LaTiNbO6 (space group C2) | r²SCAN | minimum Ti–O interatomic distance: 1.87 Å | minimum Nb–O interatomic distance: 1.91 Å | minimum La–O interatomic distance: 2.42 Å
Ba2Sr3 (space group R-3m) | r²SCAN | distance between nearest strontium atoms: 4.34 Å | distance between nearest barium atoms: 4.41 Å
Fe₂MnAl (space group P4mm) | r²SCAN | distance between nearest iron atoms: 2.46 Å | minimum Fe–Al interatomic distance: 2.56 Å | minimum Fe–Mn interatomic distance: 2.56 Å
CsIrGe (space group P4/nmm) | r2SCAN+rVV10 | minimum Ir–Ge interatomic distance: 2.45 Å | minimum Cs–Ge interatomic distance: 3.56 Å
Ca3Cu7Ag2 (space group R-3m) | r²SCAN | distance between nearest copper atoms: 2.56 Å | minimum Cu–Ag interatomic distance: 2.66 Å | minimum Ca–Cu interatomic distance: 2.98 Å | minimum Ca–Ag interatomic distance: 3.02 Å
Ba₂AgBi (space group P4/mmm) | r2SCAN+rVV10 | minimum Ba–Ag interatomic distance: 3.62 Å | minimum Ba–Bi interatomic distance: 3.62 Å
WCrB (space group Pmma) | r²SCAN | distance between nearest boron atoms: 1.96 Å | minimum Cr–B interatomic distance: 2.14 Å | minimum W–B interatomic distance: 2.34 Å
NaBa₂Ag₂ (space group P4/mbm) | r²SCAN | distance between nearest silver atoms: 2.91 Å | minimum Ba–Ag interatomic distance: 3.48 Å | minimum Na–Ag interatomic distance: 3.58 Å
PdUSe₄ (space group P2/m) | r2SCAN+rVV10 | minimum Pd–Se interatomic distance: 2.58 Å | minimum U–Se interatomic distance: 2.72 Å
MgIrGa₄ (space group C2/m) | r²SCAN | minimum Ir–Ga interatomic distance: 2.52 Å | minimum Mg–Ga interatomic distance: 2.67 Å
Pu (space group P6₃/mmc) | r²SCAN | distance between nearest plutonium atoms: 3.26 Å
Nb₅GaSi₂ (space group I4/mcm) | r²SCAN | distance between nearest silicon atoms: 2.42 Å | minimum Nb–Si interatomic distance: 2.61 Å | minimum Nb–Ga interatomic distance: 2.76 Å